First-principles data

Q: What does RPBE give for vanadium (V, which isn't a vacancy) on Au's site in Au in Fm-3m (remark: the same calculation in PBEsol missed its lab check)?
A: The relaxation volume ΔV$_{rel}$ is -2.3 Å3, the strain derivative of the formation energy under tensile biaxial strain in the (111) plane is 10 meV/% and the ∂E$_{form}$/∂ε for [100] uniaxial loading with free lateral relaxation, tensile strain positive is 1 meV/%.

Task: estimate the HSE06 result for Sb on Ga's site in InGaZnO4 in P2/m (with its cations ordered, net spin 0 μB at charge +2 and 1 μB at charge +1) (remark: one charge is never the lowest (negative U); such values missed their lab check).
Answer: Franck–Condon shift d$_{FC}$ in charge state +2, from the geometry of charge state +1 1.32 eV, mean number of phonons emitted (Huang–Rhys factor) on relaxing in charge state +2 from the charge +1 geometry 39, effective vibrational quantum ħΩ at charge +2 along the generalized coordinate Q between charge states +2 and +1 30 meV, effective vibrational quantum ħΩ at charge +1 along the generalized coordinate Q between charge states +2 and +1 25 meV and emission linewidth at 0 K for hole capture by the +1 charge state 0.54 eV

Q: What does rev-vdW-DF2 give for CH$_2$CHNH$_2$ adspecies on the Si termination of NiSi$_2$(111)?
A: The shortest C-Si distance (adsorbate C, surface Si) is 1.95 Å, the shortest N-Si distance (adsorbate N, surface Si) is 2.04 Å, the longest carbon-hydrogen bond length in the adsorbate is 1.11 Å, the adsorbate C–C bond length is 1.54 Å, the intramolecular C–N bond length of the adsorbed species is 1.52 Å and the intramolecular N–H bond length of the adsorbed species is 1.03 Å.

Task: estimate the r²SCAN result for an In atom (neighbours O at 2.03, 2.08, 2.19, 2.46, 2.48 and 2.50 Å; nearest metal Ga at 3.16 Å) in amorphous multicomponent oxide with In, Ga and Zn cations in a mole ratio of 1:3:6 (defect-free, quenched sample 4) (remark: not checked against measurements; a learned potential made the glass).
Answer: initial-state chemical shift of the In 1s binding energy from its mean in the defect-free film 0.45 eV